First-principles data

With hybrid DFT (HSE06), we obtain for the (11-20) surface of Ga5NP3As (R3m) (5.6 Å film) an EA of 4.51 eV.
With DFT (PBEsol), we obtain for Zr<sub>2</sub>NiP<sub>2</sub> (P6<sub>3</sub>/mmc, No. 194) a density of states N(E) averaged over approximately E<sub>F</sub> ± 0.2 eV of 0.182 states/eV per atom.
Calculations on the (11-20) surface of Co2AgAl4 (R3m) (4.2 Å film) with WC (remark: doubtful: it includes the strain energy of another functional's geometry) yield a specific surface energy of 1.65 J/m2.
Calculations on Ni<sub>8</sub>CuSn<sub>2</sub>Sb (Cm, No. 8) with hybrid DFT (HSE06) yield a density of states N(E) averaged over approximately E<sub>F</sub> ± 0.4 eV of 0.421 states/eV per atom.